First-principles data

When the coincidence interface of NiAl(110) with two sheets of graphene (surface cell ratio 9:20, relative rotation 30°, residual graphene strain 0.8% / -1.2%) is calculated with r²SCAN (remark: not checked against measurements; an idealized interface), the W_sep, cleavage plane in NiAl behind its interfacial layer is 3.67 J/m^2.